Within r2SCAN+U, Cs2NaPuCl6 (space group Fm-3m) is found to have a μ_Pu of 4.70 μB.

Within r²SCAN, ScVFe2 (space group P4/mmm, No. 123) is found to have a μ_Sc of -0.49 μB, a μ_V of -1.62 μB and a μ_Fe of 2.44 μB.

CrPd8Au2 (space group C2/m, No. 12) was studied in r²SCAN, where its μ_Cr equals 3.21 μB.

Within r²SCAN, CrRu3 (space group P63/mmc, No. 194) is found to have a μ_Cr of 2.39 μB and a μ_Ru of -0.58 μB.

NaCuGaF6 (space group P-31c) was studied in r²SCAN, where its μ_Cu equals 0.79 μB.

Within r²SCAN, PdPtF6 (space group R-3, No. 148) is found to have a μ_Pd of 1.39 μB, a μ_Pt of 0.06 μB and a μ_F of 0.06 μB.

Within r²SCAN, Na6IF12 (space group R-3, No. 148) is found to have a μ_I of 0.08 μB.

Within r²SCAN, W3FeB3 (space group Cmcm, No. 63) is found to have a μ_Fe of 1.58 μB.

Within r²SCAN, Ti2FeCo (space group P4/mmm, No. 123) is found to have a μ_Ti of -0.57 μB, a μ_Fe of 1.52 μB and a μ_Co of 1.34 μB.

Pd5Pt (space group P-6m2, No. 187) was studied in r²SCAN, where its μ_Pt equals 0.32 μB.

Bi5Cu2O12 (space group C2/m, No. 12) was studied in r²SCAN, where its μ_Cu equals 1.00 μB.

TlCuCrS3 (space group P21/m) was studied in r²SCAN, where its μ_Cu equals -0.14 μB and its μ_Cr equals 2.64 μB.